DFT results

With TASK on r2SCAN+rVV10 geometries, we obtain for a polar o-phase (Pca21) ZrO2 (111) layer between two grounded Pt (111) contacts (6-cation-layer monodomain film, abrupt interfaces, face-centered cubic platinum strained to match, cubic fluorite as the polarization reference) (remark: the same calculation in r2SCAN+rVV10 missed its lab check; includes any change in the interface's bonding) a change in the electron barrier on polarization switching (pointing away from the electrode minus toward it) of 0.10 eV.
With rev-vdW-DF2, we obtain for CH3N(CH2)CH3 adsorbed on the Al/Rh termination of RhAl(110) a shortest bond from adsorbate C to surface Rh of 2.17 Å, a shortest bond from adsorbate N to surface Al of 2.07 Å and a longest C-N bond length within the adsorbate of 1.51 Å.
With PBE0-D3(BJ)//ωB97X-D3(BJ), we obtain for the gas-phase dissociative electron attachment e⁻ + GaCl(NEtMe) → Ga(NEtMe) + Cl⁻ (remark: not checked against measurements) a thermochemical threshold energy at 0 K of -0.97 eV.
Calculations on the formation of the MoHCl⁺/H⁻ ion pair (cation rearranged) in electron collisions with free MoH2Cl molecules with r2SCAN-D4//ωB97X-D3(BJ) (remark: not checked against measurements) yield a thermochemical threshold energy at 0 K of 10.13 eV.
With r2SCAN+rVV10, we obtain for the reaction O-SiH(NMe2)2* + OH → O-Si(NMe2)2(OH)* + H (ligand's substitution by a radical; following O-H* + SiH(NMe2)3 → O-SiH(NMe2)2* + HNMe2; the grafted Si is bonded to one O of the surface) on hydroxylated α-cristobalite SiO2(101) with 4.9 single silanols per nm² (lateral cell area of 1.63 nm²) a length of the new Si-O bond in the product of 1.63 Å.
Calculations on an unsupported (01-12) slab of corundum-type α-Ga2O3 (space group R-3c) containing 8 cation layers (1 adsorbed HF per face per 27 Å² surface unit cell, indices based on a 5.0 × 5.0 × 13.4 Å unit cell) with one-shot HSE06 on r2SCAN+rVV10 orbitals and geometries (remark: not checked against measurements; sensitive to the arrangement of H; the k-mesh can miss a band edge) yield an ionisation energy (mean of both faces) of 9.08 eV, an electron affinity (mean of both faces) of 4.77 eV and a theoretical band gap (counting any surface states) of 4.30 eV.
With r2SCAN+rVV10, we obtain for the band of the rock of CH3 bonded to N (mixed with the rock of CH3 bonded to C; the highest in wavenumber of 3 such; 3 modes per cell) at the reacting site after the step N-H* + Hf(NEtMe)4 → N-Hf(NEtMe)3* + HNEtMe on AlN(10-10), with one NH2 on each top Al and one H on each top N (0.9 nm² cell) (remark: noisy force constants; the product may have lower forms) a harmonic wavenumber (intensity-weighted mean) of 1233 cm-1.
Calculations on hexagonal zirconium osmium germanide (ZrOsGe) (space group P-62m) (r2SCAN-relaxed structure) with LAK yield a product ρλ of resistivity and mean free path (constant mean free path, along a) of 34.6 ×10⁻¹⁶ Ω m², a product ρλ of resistivity and mean free path (constant mean free path, along c) of 7.63 ×10⁻¹⁶ Ω m² and a product ρλ of resistivity and mean free path (constant mean free path, from the conductivity's mean over directions) of 15.9 ×10⁻¹⁶ Ω m².
Calculations on the reaction EtCpH* → (EtCp)* + H* on Al/Co-terminated CoAl(110) (EtCpH: 1-ethylcyclopentadiene) with RPBE//rev-vdW-DF2 yield an activation barrier from the adsorbed reactant of 0.44 eV and an energy of the transition state relative to the gas-phase reactant of 0.14 eV.
With PBEsol, we obtain for KNbO3 (perovskite) ((001) film at -1% biaxial strain, space group Cm, pseudocubic axes a ≤ b, single domain at 0 K and fixed strain) (remark: the same calculation in r2SCAN+rVV10 missed its lab check; functionals give different space groups; the cell is polar, so this may be a frozen ferroelectric's response) a mean static permittivity of 102, a static permittivity normal to the film of 21.6, a static permittivity along a of 142, a static permittivity along b of 142 and a static permittivity along c of 21.6.
With RPBE + defect scattering theory, we obtain for substitutional Ti (TiRh) in cubic Rh (space group Fm-3m) a residual resistivity in the dilute limit of 2.59 μΩ cm per at.%.
With collision-limit rate theory on PBE0-D3(BJ)//ωB97X-D3(BJ), we obtain for the ligand-exchange channel of the gas-phase RhCl(PF3)2 + SiH3N(CH3)2 reaction leading to Rh(N(CH3)2)(PF3)2 + SiH3Cl (remark: not checked against measurements; no saddle was found, and the real rate may be far lower) a log10 of an upper bound on the rate constant in cm³ molecule⁻¹ s⁻¹ (100 °C, high-pressure limit) of -13.5, a log10 of an upper bound on the rate constant in cm³ molecule⁻¹ s⁻¹ (200 °C, high-pressure limit) of -12.9, a log10 of an upper bound on the rate constant in cm³ molecule⁻¹ s⁻¹ (300 °C, high-pressure limit) of -12.4 and a log10 of an upper bound on the rate constant in cm³ molecule⁻¹ s⁻¹ (400 °C, high-pressure limit) of -12.1.